Ca₄CuGa (I422) / DFT (r2SCAN) / permittivity at 633 nm (ε1): -11 / permittivity at 633 nm (ε2): 7.9
HfCu₈In₃ (R3m) / DFT (r2SCAN) / permittivity at 633 nm (ε1): -16 / permittivity at 633 nm (ε2): 27
TiNi2Ir (P4/mmm) / DFT (r2SCAN) / permittivity at 633 nm (ε1): 14 / permittivity at 633 nm (ε2): 58
HfTiTa₂B₄ (Pmm2) / DFT (r2SCAN) / permittivity at 633 nm (ε1): 4.1 / permittivity at 633 nm (ε2): 18
Li₂Sr₃Tl (P-3m1) / DFT (r2SCAN) / permittivity at 633 nm (ε1): -3.1 / permittivity at 633 nm (ε2): 9.5
BaMgIn2Ga2 (P-3m1) / DFT (r2SCAN) / permittivity at 633 nm (ε1): -13 / permittivity at 633 nm (ε2): 23
Ba₆Pt₂P (C2/m) / r²SCAN+rVV10 / permittivity at 633 nm (ε1): 0.38 / permittivity at 633 nm (ε2): 6.1
Y₃BiSb₂ (Immm) / r²SCAN+rVV10 / permittivity at 633 nm (ε1): 8.8 / permittivity at 633 nm (ε2): 12
Ni₂CuZn₃ (P4/mmm) / DFT (r2SCAN) / permittivity at 633 nm (ε1): -10 / permittivity at 633 nm (ε2): 11
Y5AlSe4 (I4/m) / DFT (r2SCAN) / permittivity at 633 nm (ε1): 0.62 / permittivity at 633 nm (ε2): 8.6
PtBi2Se (R-3m) / r²SCAN+rVV10 / permittivity at 633 nm (ε1): -12 / permittivity at 633 nm (ε2): 34
Ca12Zn6Sn (Im-3) / DFT (r2SCAN) / permittivity at 633 nm (ε1): -9.1 / permittivity at 633 nm (ε2): 9.9
BaSr2CaAg (P4/mmm) / DFT (r2SCAN) / permittivity at 633 nm (ε1): -4.7 / permittivity at 633 nm (ε2): 6.6
ordered Mg₀.₅Zn₀.₅Zr (Cm) / DFT (r2SCAN) / permittivity at 633 nm (ε1): -0.55 / permittivity at 633 nm (ε2): 24
LaPt2Zn3 (C2/m) / DFT (r2SCAN) / permittivity at 633 nm (ε1): -9.9 / permittivity at 633 nm (ε2): 17
MnP-type FeAs (Pnma) / DFT (r2SCAN) / permittivity at 633 nm (ε1): 11 / permittivity at 633 nm (ε2): 28
Ba₃InGaGe₂ (Imm2) / DFT (r2SCAN) / permittivity at 633 nm (ε1): 9.2 / permittivity at 633 nm (ε2): 15
Pt₈ZnAl₂ (C2/m) / DFT (r2SCAN) / permittivity at 633 nm (ε1): -7.9 / permittivity at 633 nm (ε2): 25
V₆MnFe (P4/mmm) / DFT (r2SCAN) / permittivity at 633 nm (ε1): 5.8 / permittivity at 633 nm (ε2): 34
TaW₄Ir₅ (P4/mmm) / DFT (r2SCAN) / permittivity at 633 nm (ε1): 9.8 / permittivity at 633 nm (ε2): 28
MgAu₁₂In₃ (P4/mmm) / DFT (r2SCAN) / permittivity at 633 nm (ε1): -14 / permittivity at 633 nm (ε2): 10
half-Heusler LiInSn / DFT (r2SCAN) / permittivity at 633 nm (ε1): 12 / permittivity at 633 nm (ε2): 21
Ta₄Rh₅Ir₄ (I4/m) / DFT (r2SCAN) / permittivity at 633 nm (ε1): 7.4 / permittivity at 633 nm (ε2): 31
TaW₂MnB₄ (Pmm2) / DFT (r2SCAN) / permittivity at 633 nm (ε1): 1.1 / permittivity at 633 nm (ε2): 22